Task: estimate the HSE06 result for K2Ni3Te4 (space group Fmmm).
Answer: calculated smallest direct gap 1.27 eV, calculated Eg (with SOC) 0.90 eV and calculated minimum vertical band gap in the presence of SOC 1.25 eV

Task: estimate the r2SCAN result for monoclinic Ca(NH₂)₂ (space group P2₁/c).
Answer: [101] hole mass 1.3 m₀, hole effective mass along b 1.3 m₀ and [10−1] hole mass 4.2 m₀

Task: estimate the r²SCAN with spin–orbit coupling result for cubic Li₄ScF₇ (space group F-43m).
Answer: SOC-induced valence-band spin splitting 0.00 meV and conduction-band spin splitting 0.00 meV

Q: What does r²SCAN+rVV10 give for 1T-NbSe₂?
A: The Nb 4d projected DOS at the Fermi level (states/eV per Nb atom) is 1.26 and the Se 4p projected DOS at the Fermi level (states/eV per Se atom) is 0.23.

Q: What does r²SCAN with spin–orbit coupling give for monoclinic LaNI (space group C2/m)?
A: The SOC-induced valence-band spin splitting is 0.00 meV, the α (VB spin splitting) is 0.00 eV Å, the conduction-band spin splitting is 0.00 meV and the SOC-induced spin-splitting parameter α (conduction band) is 0.00 eV Å.

Task: estimate the r2SCAN result for Sc2Zr2SbAs (space group I4mm).
Answer: reflectance at a wavelength of 450 nm 38 %, reflectance at a wavelength of 550 nm 43 %, reflectance at a wavelength of 633 nm 51 % and reflectance at a wavelength of 650 nm 50 %

Q: What does r²SCAN+rVV10 give for monoclinic Fr₃RhCl₆ (space group C2/m)?
A: The rhodium electric field gradient (Vzz) is 0.41 ×10²¹ V/m² and the electric field gradient asymmetry η at the rhodium nucleus is 0.17.

Q: What does r2SCAN give for triclinic Bi₆GaNb₃O₁₈ (space group P1)?
A: The 4p-projected electron count per Ga site in the occupied bands is 0.7, the centroid of the occupied Ga 4p PDOS (E_VBM = 0) is -3.82 eV, the 4d-projected electron count per Nb site in the occupied bands is 2.5, the centroid of the occupied Nb 4d PDOS (E_VBM = 0) is -3.83 eV, the 2p-projected electron count per O site in the occupied bands is 4.9 and the centroid of the occupied O 2p PDOS (E_VBM = 0) is -2.44 eV.